Calculated properties

KOsSbO6 in Imma, no. 74 was studied in r2SCAN, where its Os–O nearest-neighbor distance equals 1.90 Å, its Sb–O nearest-neighbor distance equals 1.96 Å and its K–O nearest-neighbor distance equals 2.95 Å.
C22H22Ag2N8O6S2 in P-1, no. 2 was studied in r2SCAN+rVV10, where its N–H nearest-neighbor distance equals 1.02 Å, its C–H nearest-neighbor distance equals 1.07 Å, its C–N nearest-neighbor distance equals 1.33 Å, its nearest-neighbour C–C distance equals 1.37 Å, its O–S nearest-neighbor distance equals 1.46 Å and its Ag–N nearest-neighbor distance equals 2.10 Å.
Within r2SCAN+rVV10, MgGa2Br8 in C2/m, no. 12 is found to have a Ga–Br nearest-neighbor distance of 2.28 Å and a Mg–Br nearest-neighbor distance of 2.66 Å.
Within r2SCAN, ScRhSn4 in I4/mcm, no. 140 is found to have a Rh–Sn nearest-neighbor distance of 2.80 Å and a Sc–Sn nearest-neighbor distance of 3.02 Å.
Au3Sn in I4/mmm was studied in r2SCAN, where its nearest-neighbour Au–Au distance equals 2.98 Å and its Au–Sn nearest-neighbor distance equals 2.98 Å.
Within r2SCAN, Zn2In2Ga15 in R-3m, no. 166 is found to have a nearest-neighbour Ga–Ga distance of 2.52 Å, a Zn–Ga nearest-neighbor distance of 2.68 Å and an In–Ga nearest-neighbor distance of 2.88 Å.
Rb4CdPu3O12 in Im-3m, no. 229 was studied in r2SCAN, where its Pu–O nearest-neighbor distance equals 1.93 Å, its Cd–O nearest-neighbor distance equals 2.35 Å and its Rb–O nearest-neighbor distance equals 3.03 Å.
YScRh4Ga2 in P4/mmm, no. 123 was studied in r2SCAN, where its Rh–Ga nearest-neighbor distance equals 2.69 Å, its Sc–Rh nearest-neighbor distance equals 2.69 Å and its Y–Rh nearest-neighbor distance equals 2.77 Å.
Within r2SCAN, Pt2AuSn6 in P-31m, no. 162 is found to have a Pt–Sn nearest-neighbor distance of 2.67 Å and an Au–Sn nearest-neighbor distance of 2.80 Å.
Within r2SCAN, Nb3Zn3N in Fd-3m is found to have a Nb–N nearest-neighbor distance of 2.16 Å and a nearest-neighbour Zn–Zn distance of 2.51 Å.
Within r2SCAN+rVV10, SrAuBi3 in Pmn21, no. 31 is found to have an Au–Bi nearest-neighbor distance of 2.84 Å and a Sr–Au nearest-neighbor distance of 3.41 Å.
Within r2SCAN, ZrTiMn11 in Cm is found to have a nearest-neighbour Mn–Mn distance of 2.47 Å, a Ti–Mn nearest-neighbor distance of 2.53 Å and a Zr–Mn nearest-neighbor distance of 2.99 Å.
Within r2SCAN, filled skutterudite EuPt4Ge12 is found to have a Pt–Ge nearest-neighbor distance of 2.50 Å and a Eu–Ge nearest-neighbor distance of 3.33 Å.
Within r2SCAN+rVV10, CsLaTeS in R3m, no. 160 is found to have a La–S nearest-neighbor distance of 2.94 Å, a La–Te nearest-neighbor distance of 3.22 Å and a Cs–S nearest-neighbor distance of 3.61 Å.
Tb3Ru4Al12 in P63/mmc, no. 194 was studied in r2SCAN, where its Ru–Al nearest-neighbor distance equals 2.38 Å and its Tb–Al nearest-neighbor distance equals 2.94 Å.
Within r2SCAN, Li3YPu2S6 in C2/m is found to have a Li–S nearest-neighbor distance of 2.71 Å, an Y–S nearest-neighbor distance of 2.74 Å and a Pu–S nearest-neighbor distance of 2.79 Å.
Within r2SCAN, LaRh3As2 in C2/m is found to have a Rh–As nearest-neighbor distance of 2.37 Å and a La–As nearest-neighbor distance of 3.08 Å.
HfTi2Ni2 in P4/mbm was studied in r2SCAN, where its nearest-neighbour Ni–Ni distance equals 2.52 Å, its Ti–Ni nearest-neighbor distance equals 2.56 Å and its Hf–Ni nearest-neighbor distance equals 2.79 Å.
Within r2SCAN+U, La2CuPtO6 in P21/m, no. 11 is found to have a Cu–O nearest-neighbor distance of 1.94 Å, a Pt–O nearest-neighbor distance of 2.03 Å and a La–O nearest-neighbor distance of 2.36 Å.
Within r2SCAN+rVV10, CdC5ONH5Cl2 in C2/c, no. 15 is found to have a N–H nearest-neighbor distance of 1.02 Å, a H–C nearest-neighbor distance of 1.08 Å, a C–O nearest-neighbor distance of 1.29 Å, a Cd–O nearest-neighbor distance of 2.33 Å and a H–Cl nearest-neighbor distance of 2.54 Å.
Within r2SCAN, BaSrCu2P2 in P-3m1 is found to have a Cu–P nearest-neighbor distance of 2.39 Å, a Sr–P nearest-neighbor distance of 3.19 Å and a Ba–Cu nearest-neighbor distance of 3.33 Å.
Within r2SCAN+U, CrVO3 in P1, no. 1 is found to have a V–O nearest-neighbor distance of 1.95 Å and a Cr–O nearest-neighbor distance of 1.96 Å.
U3Bi4 in I-43d, no. 220 was studied in r2SCAN+rVV10, where its U–Bi nearest-neighbor distance equals 3.23 Å.
Within r2SCAN, Zr2Ni3PtSi4 in P-4m2, no. 115 is found to have a Ni–Si nearest-neighbor distance of 2.20 Å, a Pt–Si nearest-neighbor distance of 2.37 Å and a Zr–Si nearest-neighbor distance of 2.95 Å.
Within r2SCAN, Mg2InGa4 in P1, no. 1 is found to have a nearest-neighbour Ga–Ga distance of 2.53 Å, an In–Ga nearest-neighbor distance of 2.76 Å and a Mg–Ga nearest-neighbor distance of 2.79 Å.
La3AsO3 in C2/m, no. 12 was studied in r2SCAN, where its La–O nearest-neighbor distance equals 2.32 Å and its La–As nearest-neighbor distance equals 3.19 Å.
La8Al3Ge9 in C2/m was studied in r2SCAN, where its nearest-neighbour Ge–Ge distance equals 2.64 Å, its Al–Ge nearest-neighbor distance equals 2.72 Å and its La–Ge nearest-neighbor distance equals 3.13 Å.
MgIrTlH6 in P312, no. 149 was studied in r2SCAN, where its Ir–H nearest-neighbor distance equals 1.67 Å, its Mg–H nearest-neighbor distance equals 2.05 Å and its Tl–H nearest-neighbor distance equals 2.53 Å.
SrIrGe in P-6m2, no. 187 was studied in r2SCAN, where its Ir–Ge nearest-neighbor distance equals 2.41 Å and its Sr–Ir nearest-neighbor distance equals 3.37 Å.
Within r2SCAN+rVV10, CH7F5N6O2S in P-1, no. 2 is found to have a H–N nearest-neighbor distance of 1.01 Å, an O–N nearest-neighbor distance of 1.24 Å, a C–N nearest-neighbor distance of 1.32 Å, a nearest-neighbour N–N distance of 1.32 Å and a S–F nearest-neighbor distance of 1.59 Å.
Within r2SCAN, Li3ScNp2Se6 in C2/m, no. 12 is found to have a Li–Se nearest-neighbor distance of 2.74 Å, a Sc–Se nearest-neighbor distance of 2.75 Å and a Np–Se nearest-neighbor distance of 2.92 Å.
Within r2SCAN, filled beta-Mn-type Mo3Rh2N is found to have a Mo–N nearest-neighbor distance of 2.13 Å and a nearest-neighbour Rh–Rh distance of 2.56 Å.